DFT results

We ran RPBE//rev-vdW-DF2 on scission of surface-bound NH2NH into surface-bound NH2 and NH on Mo(110) and found that its activation energy (Ea) relative to the adsorbed reactant state is 0.44 eV.
When the rearrangement of adsorbed Ta(NH)F5 to adsorbed Ta(HF)NF4 on the N-terminated (10-11) surface of ε-TaN is calculated with RPBE//rev-vdW-DF2 (remark: a lower path, on which other bonds change too, may exist; the barrier may be far too high, as the path may not begin at the reactant's lowest pose; only an estimate, as no saddle converged), the activation energy (Ea) relative to the adsorbed reactant state is 1.78 eV.
We ran optB88-vdW//rev-vdW-DF2 on the bond scission of adsorbed CH2C(OH)CHCO that gives CH2C(O)CHCO* and H* on rhodium (111) (remark: the same calculation in rev-vdW-DF2 missed its lab check) and found that its activation energy (Ea) relative to the adsorbed reactant state is 0.61 eV and its transition-state energy relative to the gas-phase reactant is -2.32 eV.
We ran rev-vdW-DF2 on the reaction cyclo[CH(Si)CHCHCHCH]* → (Cp)* + Si* on Si-terminated CoSi2(111) (remark: this method missed its lab check) and found that its activation energy (Ea) relative to the adsorbed reactant state is 0.60 eV.
When cleavage of Al(CH3)2Br* into Al(CH3)Br* and CH3* on γ-TiAl(110) terminated by Al is calculated with optB88-vdW//rev-vdW-DF2 (remark: the same calculation in rev-vdW-DF2 missed its lab check; the saddle has no imaginary mode on a rigid slab), the activation energy (Ea) relative to the adsorbed reactant state is 0.00 eV and the transition-state energy relative to the gas-phase reactant is -1.33 eV.
We ran rev-vdW-DF2 on scission of CH3CHCH2* into CH3CHCH* and H* on the (011) face of IrSi terminated by Si (axes b < a < c) (remark: this method missed its lab check) and found that its activation energy (Ea) relative to the adsorbed reactant state is 0.74 eV and its transition-state energy relative to the gas-phase reactant is -0.42 eV.
We ran rev-vdW-DF2 on the reaction CH2OH* → CHOH* + H* on Ni-terminated δ-Ni2Si(100) (axes b < a < c) (remark: this method missed its lab check) and found that its activation energy (Ea) relative to the adsorbed reactant state is 0.54 eV.
When the reaction Zn(Me-amd)* → Zn* + Me-amd* on Ru(0001) (Me-amd: N,N'-dimethylacetamidinate) is calculated with RPBE//rev-vdW-DF2, the activation energy (Ea) relative to the adsorbed reactant state is 0.01 eV.
We ran optB88-vdW//rev-vdW-DF2 on the reaction Al(CH2CHCH2)(N(CH3)2)2* → Al(N(CH3)2)2* + CH2CHCH2* on Al/Ir-terminated IrAl(110) (remark: the same calculation in rev-vdW-DF2 missed its lab check) and found that its activation energy (Ea) relative to the adsorbed reactant state is 0.84 eV and its transition-state energy relative to the gas-phase reactant is -2.83 eV.
When the reaction Ir(cyclo[CCH2CH2CHCHCH2CH2CH])* → Ir* + cyclo[CCH2CH2CHCHCH2CH2CH]* on Ir(111) precovered with 3.9 C per nm² (1.03 nm² cell) is calculated with r2SCAN+rVV10//rev-vdW-DF2 (remark: the same calculation in rev-vdW-DF2 missed its lab check on clean surfaces' barriers; the layer rearranges into a higher form than its reference, and a lower one may exist; the search may have missed a lower arrangement of the layer; a lower path may have been missed; DFT didn't follow the whole path), the activation energy (Ea) relative to the adsorbed reactant state is 2.36 eV and the activation energy of the reverse reaction from the separately adsorbed products is 0.77 eV.
When Si2Cl6(ads) → SiCl2SiCl3(ads) + Cl(ads) on MoSi2(112) (tetragonal, Si termination, O precoverage 9.7 nm⁻²) (cell cross-section 1.24 nm^2) is calculated with RPBE//rev-vdW-DF2 (remark: the surface itself rearranges; the layer rearranges into a lower form than its reference; the layer has a lower arrangement that the search missed; counts from the reactant's rearranged layer; the search may have missed a lower arrangement of the layer; may include a further rebuilding of the surface; the barrier may be too low, as DFT didn't follow the whole path; the reactant is unbound in this method, so this means little), the activation energy (Ea) relative to the adsorbed reactant state is 1.10 eV.
When the reaction Al(Me-amd)I* → Al(Me-amd)* + I* on Al-terminated θ-CuAl2(001) (Me-amd: N,N'-dimethylacetamidinate) is calculated with RPBE//rev-vdW-DF2, the activation energy (Ea) relative to the adsorbed reactant state is 0.64 eV.
When the reaction CH3N(CH3)CH2C(CH3)(O)O* → CH3N(CH3)CHC(CH3)(O)O* + H* on Cu(111) is calculated with rev-vdW-DF2 (remark: this method missed its lab check), the activation energy (Ea) relative to the adsorbed reactant state is 0.95 eV.
We ran r2SCAN+rVV10//rev-vdW-DF2 on MoO2(NH3)Cl2* decomposition to MoO2(NH2)Cl2* + H* over Mo/N-terminated β-Mo2N(001) (remark: the same calculation in rev-vdW-DF2 missed its lab check; only an estimate, as no saddle converged) and found that its activation energy (Ea) relative to the adsorbed reactant state is 2.19 eV.
When dissociation of adsorbed B2 into 2 adsorbed B atoms on Co/Si-terminated CoSi(100) is calculated with RPBE//rev-vdW-DF2 (remark: the surface itself rearranges; the saddle has no imaginary mode on a rigid slab; a lower path, on which other bonds change too, may exist; the barrier may be far too high, as the path may not begin at the reactant's lowest pose), the activation energy (Ea) relative to the adsorbed reactant state is 1.98 eV.
When the reaction Al(CH3)(Cp)* → Al(Cp)* + CH3* on Al-terminated RuAl(100) is calculated with r2SCAN+rVV10//rev-vdW-DF2 (remark: the same calculation in rev-vdW-DF2 missed its lab check; the saddle has no imaginary mode on a rigid slab; the top lies below the separated reactants or products), the activation energy (Ea) relative to the adsorbed reactant state is 0.54 eV.
When Al(C2H5)Cl2* → AlCl2* + C2H5* on Al/Sc-terminated Al3Sc(111) is calculated with rev-vdW-DF2 (remark: this method missed its lab check), the activation energy (Ea) relative to the adsorbed reactant state is 0.83 eV and the transition-state energy relative to the gas-phase reactant is -0.98 eV.
We ran optB88-vdW//rev-vdW-DF2 on the reaction CH3NC* → CH2NC* + H* on Co(0001) (remark: the same calculation in rev-vdW-DF2 missed its lab check) and found that its activation energy (Ea) relative to the adsorbed reactant state is 1.10 eV.
When the reaction CH3CH2CHC* → CH3CHCHC* + H* on Si-terminated ZrSi2(021) (axes c < a < b) is calculated with r2SCAN+rVV10//rev-vdW-DF2 (remark: the same calculation in rev-vdW-DF2 missed its lab check), the activation energy (Ea) relative to the adsorbed reactant state is 0.96 eV.
When Al(CH2CHCH2)(C2H5)* → Al(CH2CHCH2)* + C2H5* on Al/Rh-terminated RhAl(110) is calculated with optB88-vdW//rev-vdW-DF2 (remark: the same calculation in rev-vdW-DF2 missed its lab check; a bond is so stretched that an adsorbate may be little more than its pieces; the path may not begin at the reactant's pose), the activation energy (Ea) relative to the adsorbed reactant state is 0.84 eV.
When the reaction NiO(Cp)* → Ni(Cp)* + O* on Ni(111) is calculated with rev-vdW-DF2 (remark: this method missed its lab check), the activation energy (Ea) relative to the adsorbed reactant state is 0.30 eV.
We ran RPBE//rev-vdW-DF2 on SiCl3(ads) → SiCl2(ads) + Cl(ads) on Si-terminated C54-phase TiSi2(111) and found that its activation energy (Ea) relative to the adsorbed reactant state is 0.11 eV.
When SiCl3I* → SiCl3* + I* on Si-terminated HfSi(210) (b < c < a) is calculated with r2SCAN+rVV10//rev-vdW-DF2 (remark: the same calculation in rev-vdW-DF2 missed its lab check; an adsorbate has partly split; the barrier may be too low, as DFT didn't follow the whole path; it probably has a faster way to split), the activation energy (Ea) relative to the adsorbed reactant state is 0.05 eV.
We ran RPBE//rev-vdW-DF2 on the elementary step SiBrI2* + * → SiBrI* + I* on NbSi2(10-12) with Si termination and found that its activation energy (Ea) relative to the adsorbed reactant state is 0.09 eV.